{"formula": "Mn2CrF6", "sg": "No. 4", "case": "temperature: 800", "xc": "PET-OMat", "mean αL (300–800 K) from uMLIP molecular dynamics [×10⁻⁶ K⁻¹]": 12.7}
{"formula": "MnV2O7", "sg": "No. 5", "case": "temperature: 800", "xc": "PET-OMat", "mean αL (300–800 K) from uMLIP molecular dynamics [×10⁻⁶ K⁻¹]": 7.2, "thermal expansion anisotropy (max − min over the cell axes) from 300 K to 800 K in MD with a universal interatomic potential [×10⁻⁶ K⁻¹]": 6.0}
{"formula": "CdGeO3", "sg": "No. 82", "case": "temperature: 800", "xc": "PET-MAD", "mean αL (300–800 K) from uMLIP molecular dynamics [×10⁻⁶ K⁻¹]": 3.9, "thermal expansion anisotropy (max − min over the cell axes) from 300 K to 800 K in MD with a universal interatomic potential [×10⁻⁶ K⁻¹]": 8.8}
{"formula": "MnMo2O7", "sg": "R-3", "case": "temperature: 800", "xc": "PET-OMat", "mean αL (300–800 K) from uMLIP molecular dynamics [×10⁻⁶ K⁻¹]": 0.7, "thermal expansion anisotropy (max − min over the cell axes) from 300 K to 800 K in MD with a universal interatomic potential [×10⁻⁶ K⁻¹]": 8.1}
{"formula": "KTlFe2O4", "sg": "No. 148", "case": "temperature: 800", "xc": "PET-OMat", "mean αL (300–800 K) from uMLIP molecular dynamics [×10⁻⁶ K⁻¹]": 32.3}
{"formula": "SrGe2", "sg": "No. 141", "case": "temperature: 800", "xc": "PET-MAD", "mean αL (300–800 K) from uMLIP molecular dynamics [×10⁻⁶ K⁻¹]": 19.3, "thermal expansion anisotropy (max − min over the cell axes) from 300 K to 800 K in MD with a universal interatomic potential [×10⁻⁶ K⁻¹]": 4.3}